DFT results

[HSE06] wurtzite gallium mononitride in No. 186, Fe–N defect pair (Fe_Ga–N_i), charge -1, spin 3/2, about Cs symmetry, nucleus: Ga with 4 N at 1.92 to 1.96 Å, 3.06 Å from the atom with the most spin, mean of 2 alike: CQ(⁶⁹Ga) = -11.4 MHz, EFG asymmetry parameter η = 0.38, site spin magnetisation (Voronoi-cell integration) = 0.006 electrons, atomic s spin population ρs (PAW sphere) = 0.001 electrons, PAW-sphere p spin population of the atom = 0.002 electrons, integrated d spin density inside the atomic PAW sphere = 0.002 electrons
[HSE06] β-Ga2O3 in C2/m, Fe on Ga's site next to S on O's site, charge 0, spin 5/2, on the O site with 3 Ga at a mean 1.91 Å and the Ga site with 6 O at a mean 2.00 Å, about C1 symmetry, nucleus: Ga with 4 O at 1.83 to 1.86 Å, 3.35 Å from the atom with the most spin: CQ(⁶⁹Ga) = -14.7 MHz, EFG asymmetry parameter η = 0.75, site spin magnetisation (Voronoi-cell integration) = 0.006 electrons, atomic s spin population ρs (PAW sphere) = 0.002 electrons, PAW-sphere p spin population of the atom = 0.003 electrons, integrated d spin density inside the atomic PAW sphere = 0.002 electrons